1. MoRuW₂ [Fm-3m, cubic]: PBEsol elastic stiffness coefficient c44 125.4 GPa, polycrystalline Poisson's ratio ν (Hill average) 0.353, longitudinal wave speed c_L in a polycrystal 5.351 km s⁻¹, v_t (polycrystal) 2.547 km s⁻¹, Debye temperature (elastic) 345.4 K
2. NbPd₆Sb [P4/mmm, tetragonal]: PET-OMAD-S (machine-learned potential) elastic stiffness coefficient c44 78.75 GPa, polycrystalline Poisson's ratio ν (Hill average) 0.352, longitudinal wave speed c_L in a polycrystal 4.714 km s⁻¹, v_t (polycrystal) 2.252 km s⁻¹, Debye temperature (elastic) 302.5 K
3. LiNbRhTl [F-43m, cubic]: PBEsol elastic stiffness coefficient c44 79.01 GPa, polycrystalline Poisson's ratio ν (Hill average) 0.331, longitudinal wave speed c_L in a polycrystal 4.603 km s⁻¹, v_t (polycrystal) 2.316 km s⁻¹, Debye temperature (elastic) 308.5 K
4. MoNi₃Ru₃Ti [P4mm, tetragonal]: PET-OMat-S (machine-learned potential) elastic stiffness coefficient c44 141.5 GPa, polycrystalline Poisson's ratio ν (Hill average) 0.298, longitudinal wave speed c_L in a polycrystal 6.099 km s⁻¹, v_t (polycrystal) 3.271 km s⁻¹, Debye temperature (elastic) 461.3 K
5. Br₆SrTi [R-3m, rhombohedral]: rev-vdW-DF2 elastic stiffness coefficient c44 9.36 GPa
6. W2P3 [P-6m2]: MACE-MPA-0 (machine-learned potential) elastic stiffness coefficient c44 64.47 GPa, polycrystalline Poisson's ratio ν (Hill average) 0.340, longitudinal wave speed c_L in a polycrystal 5.805 km s⁻¹, v_t (polycrystal) 2.857 km s⁻¹, Debye temperature (elastic) 383.2 K
7. CoIrSi₂Y [I-4m2, tetragonal]: PET-OMat-S (machine-learned potential) elastic stiffness coefficient c44 99.02 GPa, polycrystalline Poisson's ratio ν (Hill average) 0.250, longitudinal wave speed c_L in a polycrystal 5.832 km s⁻¹, v_t (polycrystal) 3.367 km s⁻¹, Debye temperature (elastic) 444.3 K
8. Cu₅Rh [R32, rhombohedral]: PET-OMAD-S (machine-learned potential) elastic stiffness coefficient c44 42.45 GPa, polycrystalline Poisson's ratio ν (Hill average) 0.363, longitudinal wave speed c_L in a polycrystal 4.934 km s⁻¹, v_t (polycrystal) 2.288 km s⁻¹, Debye temperature (elastic) 337.1 K
9. Li₂MgSe₄Si [I-42m, tetragonal]: PET-OMAD-S (machine-learned potential) elastic stiffness coefficient c44 16.29 GPa, polycrystalline Poisson's ratio ν (Hill average) 0.323, longitudinal wave speed c_L in a polycrystal 4.072 km s⁻¹, v_t (polycrystal) 2.082 km s⁻¹, Debye temperature (elastic) 244.0 K
10. Ir₃LiTi₂ [P4/mmm, tetragonal]: SevenNet-l3i5 (machine-learned potential) elastic stiffness coefficient c44 83.81 GPa, polycrystalline Poisson's ratio ν (Hill average) 0.383
11. MgLaScIn [F-43m]: PBEsol elastic stiffness coefficient c44 52.81 GPa, direction-averaged Drude plasma frequency 2.405 eV, ρ × λ (directional average) 23.04 10⁻¹⁶ Ω m², polycrystalline Poisson's ratio ν (Hill average) 0.281
12. MgMo2Pt3 [P4/mmm]: SevenNet-l3i5 (machine-learned potential) elastic stiffness coefficient c44 85.20 GPa, polycrystalline Poisson's ratio ν (Hill average) 0.346, longitudinal wave speed c_L in a polycrystal 4.511 km s⁻¹, v_t (polycrystal) 2.190 km s⁻¹, Debye temperature (elastic) 291.5 K
13. AsCsHg₄P₂ [P4/mmm, tetragonal]: PBEsol elastic stiffness coefficient c44 4.92 GPa, polycrystalline Poisson's ratio ν (Hill average) 0.385, longitudinal wave speed c_L in a polycrystal 2.048 km s⁻¹, v_t (polycrystal) 0.886 km s⁻¹, Debye temperature (elastic) 100.5 K
14. AlAsHNa [P6₃mc, hexagonal]: PET-OMat-S (machine-learned potential) elastic stiffness coefficient c44 16.45 GPa, polycrystalline Poisson's ratio ν (Hill average) 0.236, longitudinal wave speed c_L in a polycrystal 4.864 km s⁻¹, v_t (polycrystal) 2.860 km s⁻¹, Debye temperature (elastic) 352.5 K
15. GaNbPd [I4mm, tetragonal]: SevenNet-l3i5 (machine-learned potential) elastic stiffness coefficient c44 54.24 GPa, polycrystalline Poisson's ratio ν (Hill average) 0.427, longitudinal wave speed c_L in a polycrystal 4.266 km s⁻¹, v_t (polycrystal) 1.524 km s⁻¹, Debye temperature (elastic) 204.7 K
16. GePb₅Sn₂ [P3m1, trigonal]: HISS elastic stiffness coefficient c44 17.23 GPa, polycrystalline Poisson's ratio ν (Hill average) 0.281, longitudinal wave speed c_L in a polycrystal 2.903 km s⁻¹, v_t (polycrystal) 1.601 km s⁻¹, Debye temperature (elastic) 160.1 K